According to HSEsol, orthorhombic Pt1 Sb1 Se1 (No. 31) (remark: doubtful: it includes the strain energy of another functional's geometry) has an energy relative to the P213 structure of 32.81 meV/atom.

At the MACE-MPA-0 (machine-learned potential) level, cubic C1 O1 (No. 216) (remark: doubtful: it includes the strain energy of another functional's geometry) shows an energy relative to the P213 structure of 2586 meV/atom.

According to EAM (force field), β-CoAl has an energy relative to the P213 structure of -178.4 meV/atom.